Simulation summary

According to transition-state theory with Eckart tunneling on ωB97M-V//ωB97X-D3(BJ), the gas-phase reaction Mo(MeCp)(CO)2(NO) + Si(OH)4 → Mo(OSi(OH)3)(CO)2(NO) + MeCpH (second reactant: a molecular model of a silanol, in a model with no Si-H; surface modeled: silica; MeCpH: 1-methylcyclopentadiene) (remark: not checked against measurements; another of the model's groups binds in the highest saddle, which may lie too low; part of the path wasn't followed, so the barrier may be higher) has a common logarithm of the limiting high-pressure reaction probability per collision at 100 °C of -22.5, a common logarithm of the limiting high-pressure reaction probability per collision at 200 °C of -19.3, a common logarithm of the limiting high-pressure reaction probability per collision at 300 °C of -17.1 and a common logarithm of the limiting high-pressure reaction probability per collision at 400 °C of -15.6. According to transition-state theory with Eckart tunneling on ωB97M-V//ωB97X-D3(BJ), the gas-phase reaction of Ru(CH2CHCHCH2)(CO)2 with NH3 giving the oxidative-addition product RuH(CH2CHCHCH2)(NH2)(CO)2 (remark: this method missed its lab check on rates; part of the path wasn't followed, so the barrier may be higher; may be far slower at low pressure) has a common logarithm of the limiting high-pressure reaction probability per collision at 100 °C of -17.4, a common logarithm of the limiting high-pressure reaction probability per collision at 200 °C of -14.7, a common logarithm of the limiting high-pressure reaction probability per collision at 300 °C of -12.9 and a common logarithm of the limiting high-pressure reaction probability per collision at 400 °C of -11.7. At the transition-state theory with Eckart tunneling on ωB97M-V//ωB97X-D3(BJ) level, the gas-phase metathesis Ni(C3H5)(C5H5) + SiH2Cl2 → NiH(C5H5) + SiHCl2CH2CHCH2 (remark: not checked against measurements; needs a change of spin, so may be far slower) shows a log_10(reactive collisions/total collisions) at 100 °C for the triplet path in the high-P limit of -16.3, a log_10(reactive collisions/total collisions) at 200 °C for the triplet path in the high-P limit of -14.1, a log_10(reactive collisions/total collisions) at 300 °C for the triplet path in the high-P limit of -12.6 and a log_10(reactive collisions/total collisions) at 400 °C for the triplet path in the high-P limit of -11.5. At the transition-state theory with Eckart tunneling on ωB97M-V//ωB97X-D3(BJ) level, vapor-phase H2O addition to WO2Cl2 producing WO(OH)2Cl2 (remark: not checked against measurements; may be far slower at low pressure) shows a common logarithm of the limiting high-pressure reaction probability per collision at 100 °C of -10.8, a common logarithm of the limiting high-pressure reaction probability per collision at 200 °C of -9.6, a common logarithm of the limiting high-pressure reaction probability per collision at 300 °C of -8.8 and a common logarithm of the limiting high-pressure reaction probability per collision at 400 °C of -8.1. According to transition-state theory with Eckart tunneling on ωB97M-V//ωB97X-D3(BJ), the gas-phase reaction SiHCl3 + CH3CH(CH3)OH → SiCl3OCH(CH3)2 + H2 (remark: this method missed its lab check on rates) has a common logarithm of the limiting high-pressure reaction probability per collision at 100 °C of -20.7, a common logarithm of the limiting high-pressure reaction probability per collision at 200 °C of -17.8, a common logarithm of the limiting high-pressure reaction probability per collision at 300 °C of -15.8 and a common logarithm of the limiting high-pressure reaction probability per collision at 400 °C of -14.4. According to transition-state theory on optB88-vdW//r2SCAN+rVV10, the reaction Mo(MeCp)(CO)2(NO) → O* + C8H7MoNO2* (Mo(MeCp)(CO)2(NO) = dicarbonyl(methylcyclopentadienyl)(nitrosyl)molybdenum) at a full inhibitor layer of butanethiol (bound by BuSH → C4H9* + S* + ½ H2; 2.7 per nm²), less one molecule per cell, on clean W(110) (1.48 nm² cell, gas at 10 Pa) (remark: not checked against measurements; an upper limit; with estimated vibrations) has a log10 of the probability of reaction per gas-surface collision at 250 °C of 0.0. According to transition-state theory on ωB97M-V//r2SCAN+rVV10, the reaction O-H* + BCl3 → O-BCl2* + HCl on amorphous HfO2 surface bearing 6.7 OH groups per nm² (1.19 nm² cell, gas at 10 Pa) (remark: r2SCAN+rVV10 missed its lab check on sticking probabilities; one patch of a glass that a learned potential made; the products lie above the transition state; the saddle covers only an earlier part of the step; with estimated vibrations) has a log10 of the probability of reaction per gas-surface collision at 250 °C of 0.0. At the transition-state theory on optB88-vdW//r2SCAN+rVV10 level, the reaction MoO2Cl2 → MoO2Cl* + Cl* at a full inhibitor layer of bis(dimethylamino)dimethylsilane (bound by SiMe2(NMe2)2 → SiC6H17N2* + ½ H2; 1.9 per nm²), less one molecule per cell, on clean Ru(0001) (1.57 nm² cell, gas at 10 Pa) (remark: not checked against measurements; an upper limit; with estimated vibrations) shows a log10 of the probability of reaction per gas-surface collision at 400 °C of 0.0.